Computed values

## initially bare amorphous HfO2 surface modified by 7.5 added HCl per nm², recoil ejection of HfCl4 from the surface, outward-normal kick to the whole HfCl4 group incl. shared ligands, 2 Hf-Cl and 2 Cl-Hf bonds to the surface, Hf 2.09 Å below the highest atom, 1.19 nm² cell, 0 K, single trajectory at 4.046 eV recoil
r2SCAN molecular dynamics results
remark: may be off, as the trajectory didn't conserve energy well; a learned potential made the glass
rise of the HfCl4 (at 34.3 fs): 0.51 Å
rise of the HfCl4 (at 74.8 fs): 1.01 Å
rise of the HfCl4 (at 125.8 fs): 1.51 Å
rise of the HfCl4 (at 188.8 fs): 2.00 Å
rise of the HfCl4 (at 272.8 fs): 2.50 Å
rise of the HfCl4 (at 397.3 fs): 3.01 Å